DFT results

With r2SCAN, we obtain for an In atom (neighbours O at 2.06, 2.07, 2.10, 2.10 and 2.48 Å; nearest metal Ga at 3.02 Å; 2.33 Å from the defect) at an O vacancy (charge +1; the missing O was bonded to 3 In and 1 Ga; nearest metals Ga at 1.5 Å, In at 1.9 Å, In at 2.3 Å, In at 2.9 Å and Ga at 3.7 Å) in amorphous phase of In-Ga-Zn-O with 3:2:1 cation stoichiometry (remark: not checked against measurements; a learned potential made the glass; this method's Ga and In couplings were 30 to 70% too small in two measured radicals; the isotropic part lacks core polarization; this form is never the stable one in HSE06) a ¹¹⁵In Fermi contact hyperfine coupling of -21.4 MHz, a ¹¹⁵In hyperfine interaction along the principal axis of weakest coupling of -14.7 MHz, a ¹¹⁵In A-tensor principal value (middle by absolute value) of -24.6 MHz and a ¹¹⁵In hyperfine interaction along the principal axis of strongest coupling of -25.0 MHz. With HSE06//r2SCAN+rVV10, we obtain for the reaction HF(g) → HF(surface, split or whole) on reorganized amorphous Al2O3 surface with fluorine after HF adsorption to a coverage of 3.6 nm⁻² (cell area 1.11 nm²) (remark: not checked against measurements; a rebuilt layer, which a real surface needn't reach; one patch of a glass that a learned potential made) a mean ΔE_rxn from zero up to this coverage of -1.25 eV and a mean energy of reaction for raising the coverage from 1.8 per nm² to this value of -1.16 eV. Calculations on the Frank partial at the edge of an interstitial-type faulted loop in BP (F-43m, #216) ((111) stacking fault bounded by 1/3⟨111⟩ partials running along ⟨110⟩, minimum-energy core found, arrayed dipoles with a core-to-core spacing of 16 Å) with dielectric-dependent r2SCAN hybrid on r2SCAN geometries (remark: the same calculation in HSE06 missed its lab check; the cell has little or no gap, so it may not be converged) yield an E_HOMO − E_VBM(bulk) over both dislocation cores, with bulk Eg = 2.0 eV of 1.12 eV and a lowest unoccupied state above the bulk valence band maximum, over both dislocation cores, for a bulk band gap of 2.0 eV of 1.49 eV. With scalar-relativistic Hartree-Fock, we obtain for the isolated neutral Mg–Cl diatomic system (lowest electronic state found, relative to the separated-atom limit) (remark: not checked against measurements) an E_int at R = 0.4 Å of 1001.9 eV, an E_int at R = 0.45 Å of 760.8 eV, an E_int at R = 0.5 Å of 562.1 eV, an E_int at R = 0.6 Å of 317.4 eV, an E_int at R = 0.7 Å of 191.4 eV and an E_int at R = 0.8 Å of 122.8 eV. With optB88-vdW//rev-vdW-DF2, we obtain for the dissociation of adsorbed SiF3N(CH3)2 into adsorbed N(CH3)2 and SiF3 on the Si-terminated C54 TiSi2(111) surface (remark: not checked against measurements) a surface reaction energy ΔE, each adsorbate in its own cell of -0.21 eV. With HSE06 on r2SCAN geometries, we obtain for an O atom (bonded to 2 In and 2 Ga; 3.39 Å from the defect) at an O vacancy (charge 0; the missing O was bonded to 1 In, 1 Ga and 2 Zn; nearest metals Ga at 1.5 Å, Zn at 1.5 Å, In at 2.2 Å, Zn at 2.5 Å and Zn at 3.6 Å) in amorphous InGaZnO4 (cooled at 3 K/ps) (remark: such values missed their lab check; a learned potential made the glass) a ¹⁷O NMR quadrupolar coupling parameter C_Q of -1.93 MHz. Calculations on bis(ethylbenzene)molybdenum adsorbed on a full inhibitor layer of acetic acid (bound by AcOH + NH2* → C2H3O2* + NH3; 4.3 per nm²), less one molecule per cell, on amorphous Si3N4 with 4.3 NH2 and 4.3 NH per nm² (1.16 nm² cell) with ωB97M-V//r2SCAN+rVV10 (remark: not checked against measurements; one patch of a glass that a learned potential made; the slab has a lower form) yield an adsorption energy of the intact molecule, negative when bound of -1.28 eV. Calculations on one Au atom on free-standing monolayer 1H-WSe2 with one Se vacancy in the upper face (where it lands from below) with r2SCAN+rVV10 yield an Au Bader charge of -0.10 e, a μ_Au (Hirshfeld) of 0.56 Bohr magnetons, a total magnetization of 1 Bohr magnetons and a d_min(Au–Se) of 2.84 Å. With transition-state theory on ωB97M-V//r2SCAN+rVV10, we obtain for bis(diethylamino)silane adsorbed on a full inhibitor layer of (dimethylamino)trimethylsilane (bound by SiMe3(NMe2) + H* → SiC3H9* + C2H7N; 0.7 per nm²) on methylated a-SiO2 representing SiOCH, with surface densities of 2.8 nm⁻² for Si-CH3 and 1.4 nm⁻² for OH (supercell area of 1.45 nm²) (remark: not checked against measurements; one patch of a glass that a learned potential made; the slab may have a lower form; with estimated vibrations) a molecular desorption activation energy from the local Arrhenius slope at 250 °C of 0.75 eV, a log10 of the rate constant for non-dissociative desorption in s⁻¹ at 150 °C of 9.9, a log10 of the rate constant for non-dissociative desorption in s⁻¹ at 250 °C of 11.7 and a log10 of the rate constant for non-dissociative desorption in s⁻¹ at 350 °C of 12.8. With r2SCAN+rVV10, we obtain for a freestanding (111)-oriented monoclinic HfO2 (P21/c) thin film with a thickness of 8 cation layers (H2O adsorbed on both faces, 4 per 49 Å² on each) (remark: not checked against measurements) an average surface M–O_3c bond length of 2.10 Å, an average q_Bader of surface O bound to 3 cations of -1.31 e, an average surface M–O_4c bond length of 2.17 Å, an average q_Bader of surface O bound to 4 cations of -1.34 e, an avg. M–OH bond length (surface OH, bound to 1 cation) of 2.11 Å and an average Bader charge of surface OH bonded to 1 cation of -0.69 e. Calculations on the reaction Ru(Me-amd)2(CO)2* → Ru(Me-amd)2(CO)* + CO* on Ru(0001) precovered with 12.6 Si per nm² (1.59 nm² cell, Me-amd: N,N'-dimethylacetamidinate) with harmonic transition-state theory on r2SCAN+rVV10//rev-vdW-DF2 (remark: the same calculation in rev-vdW-DF2 missed its lab check on clean surfaces' barriers; the surface itself rearranges; an adsorbed state may be short-lived; the layer has a lower arrangement that the search missed; the layer rearranges into a lower form than its reference; the search may have missed a lower arrangement of the layer; DFT didn't follow the whole path; may be too fast, as any rise to the separated fragments isn't counted) yield a log10 of the forward rate constant in s⁻¹ at 200 °C of 7.8, a log10 of the forward rate constant in s⁻¹ at 300 °C of 8.1 and a log10 of the forward rate constant in s⁻¹ at 400 °C of 8.3. Calculations on the gas-phase dissociative electron attachment e⁻ + MoCl3(NEtMe) → MoCl2(NEtMe)⁻ + Cl with B2GP-PLYP-D3(BJ)//ωB97X-D3(BJ) (remark: not checked against measurements) yield a thermodynamic energy threshold E_thr at 0 K of 2.37 eV. With PBEsol ΔSCF on r2SCAN geometries, we obtain for a Zn_i center in Si-I (charge 0, atom: Si with 4 Si at 2.36 to 2.41 Å and 1 Zn at 2.46 Å, 2.5 Å from the defect) (remark: such values missed their lab check; one k-point can split like atoms by about 0.3 eV; the frozen core may make Si's shifts 10 to 20% too large) a Si 2p core-electron binding energy shift (ΔCEBE) relative to the pristine lattice of 0.24 eV. Calculations on an In atom (bonded to 6 O at 2.05 to 2.55 Å) in amorphous phase of In-Ga-Zn-O with 2:1:1 cation stoichiometry (undefected host, quenched structure no. 4) with r2SCAN with semicore states (remark: such values missed their lab check, which had only other elements; a learned potential made the glass; the sign means little, as η is near 1) yield a ¹¹⁵In NMR quadrupolar coupling parameter C_Q of 243 MHz. Calculations on the reaction MoF6 → MoF5* + F* on (110) face of tungsten with a half monolayer of atomic oxygen adsorbed in threefold hollow positions (2×1 periodicity) (supercell area of 1.13 nm²) with r2SCAN+rVV10 yield a dTS(Mo–F) of the bond cleaved in the reaction of 2.21 Å, a lower bound on the magnitude of the imaginary vibrational frequency at the transition state of 102 cm⁻¹ and a zero-point correction to the TS energy referenced to the separated reactants of -0.02 eV. With r2SCAN on HSE06 geometries, we obtain for the V_C–O_C center in diamond (C) (charge -1, spin 3/2, about Cs symmetry, nucleus: C with 4 C at 1.53 to 1.55 Å, 6.6 Å from the atom with the most spin) (remark: the ground state is unsure; in a test radical the isotropic part was over 25% off the all-electron value) a ¹³C isotropic hyperfine parameter a_iso of 11.1 MHz and a dipolar ¹³C hyperfine coupling constant T (A∥ = a_iso + 2T) of 1.34 MHz. With ωB97M-V//ωB97X-D3(BJ), we obtain for gaseous C3H6 (name: propene) an energy of the relaxed cation relative to the cation at the neutral geometry of -0.26 eV. Calculations on the reaction Ti(CH3CH(CH3)O)4(NH2)* → Ti(CH3CH(CH3)O)3(NH2)* + CH3CH(CH3)O* on N/Ti-terminated TiN(100) with optB88-vdW//rev-vdW-DF2 (remark: this method puts whole depositions too far uphill) yield a surface reaction energy ΔE, each adsorbate in its own cell of 0.11 eV. With PBE0-D3(BJ)//ωB97X-D3(BJ), we obtain for dissociative electron attachment to gas-phase BFCl yielding BCl⁻ + F (remark: not checked against measurements) a thermodynamic energy threshold E_thr at 0 K of 5.46 eV. With ωB97M-V/SMD//B3LYP-D4 with no outer waters, we obtain for the [Hf(C6H4O2)(OH)2(H2O)2] species in an aqueous medium (distorted octahedral, singlet, ligand bound by 2 phenolic O; ligand, in any protonation state: catecholate) an IAO net charge q(Hf) of 1.74 e, an intrinsic atomic orbital charge on the catecholate ligand of -1.20 e, an IAO group charge averaged over the hydroxide ligands of -0.47 e, a mean q_IAO per H₂O ligand of 0.20 e and a partial charge on the most positive H atom from intrinsic atomic orbital analysis of 0.448 e. Calculations on a P4mm BaTiO3(001) ferroelectric capacitor with SrO-terminated SrRuO3(001) top and bottom electrodes in short circuit (17 cation planes thick, ending in TiO2, cubic perovskite SrRuO3 strained to fit the film, abrupt single-domain model, with Zr in place of all the outermost cations at its top interface) with RPBE on r2SCAN+rVV10 geometries (remark: not checked against measurements) yield an energy difference between polarization states (up minus down) of -0.06 J/m2. With rev-vdW-DF2//r2SCAN+rVV10, we obtain for the reaction O-H* + MoO2Cl2 → O-MoO2Cl* + HCl at a full inhibitor layer of aniline (bound by aniline + OH* → C6H6N* + H2O; 2.7 per nm²) on a-MoO3 with 4.1 OH/nm² (Mo native oxide model) (supercell area of 1.46 nm²) (remark: not checked against measurements; from a constrained structure, not a true saddle; one patch of a glass that a learned potential made) an ETS − E(separated reactants) of 0.15 eV, a ΔE‡ (from the adsorbed state) of 0.82 eV and a transition-state energy difference between the inhibited and uninhibited surfaces (inhibited − uninhibited, each at its best site) of -0.02 eV. With harmonic transition-state theory on RPBE//rev-vdW-DF2, we obtain for the reaction Cu(hfac)2* → Cu(hfac)* + hfac* on Cu(111) (hfac: hexafluoroacetylacetonate) a 300 °C reverse rate constant per site at unit coverages, log10(k/s⁻¹) of 10.5 and a log10 of the reactive uptake coefficient per gas-surface collision at T = 300 °C of -9.3. Calculations on Ruddlesden-Popper Sr4Ti3O10 with 1 Ti replaced by Hf per 2 formula units (fully relaxed, space group C2/m, axes of the ideal Ruddlesden-Popper cell with a ≤ b) with PBEsol on r2SCAN+rVV10 geometries (remark: not checked against measurements) yield an average BEC of Hf along a of 6.40 e, an average Born effective charge of Hf along the b axis of 6.40 e, a mean cc component of the Born effective charge tensor of Hf of 5.92 e, an average BEC of O along a of -3.03 e, an average Born effective charge of O along the b axis of -3.03 e and a mean cc component of the Born effective charge tensor of O of -2.88 e.